When ScIn3 [Fm-3m] is calculated with HISS, the density of states N(E) averaged over approximately EF ± 0.2 eV is 0.564 states/eV per atom and the average Fermi velocity is 8.833 10⁵ m/s. When V₃TaP₂ [I4mm, No. 107] is calculated with r²SCAN+SOC, the density of states N(E) averaged over approximately EF ± 0.2 eV is 0.676 states/eV per atom. When AlIr₂TaSr [I4̄m2, No. 119] (lattice fixed to that of SrHfIr₂Al) is calculated with GGA-PBEsol, the density of states N(E) averaged over approximately EF ± 0.2 eV is 0.728 states/eV per atom, the direction-averaged Drude plasma frequency is 3.244 eV, the ωp (basal plane) is 3.332 eV, the c-axis unscreened plasma energy is 3.061 eV, the direction-averaged ρλ is 16.97 10⁻¹⁶ Ω m² and the ρλ perpendicular to the c-axis is 15.99 10⁻¹⁶ Ω m². We ran r²SCAN+rVV10 on NbBSe [R3̄m, No. 166] (+1.5% strain applied along the [11̄00] axis) and found that its density of states N(E) averaged over approximately EF ± 0.2 eV is 0.202 states/eV per atom, its total energy per atom referenced to zero strain is 2.759 meV atom⁻¹ and its σ_uniaxial (tensile > 0) is 3.784 GPa. When Ti3Ge [Pm-3n] (on the lattice of Ti3Sn) is calculated with DFT-LDA, the density of states N(E) averaged over approximately EF ± 0.2 eV is 1.626 states/eV per atom and the maximum spin magnetic moment on a single atom is 0.000 μ_B. When GaMg₃La₄ [R3̄m, No. 166] is calculated with HSEsol, the density of states N(E) averaged over approximately EF ± 0.2 eV is 0.848 states/eV per atom. When AlGa₂PSb₂ [I4̄m2, No. 119] is calculated with GGA-PBEsol, the density of states N(E) averaged over approximately EF ± 0.2 eV is 0.373 states/eV per atom. We ran HSE on SnHf₃C [Pm3̄m, No. 221] and found that its density of states N(E) averaged over approximately EF ± 0.2 eV is 0.660 states/eV per atom.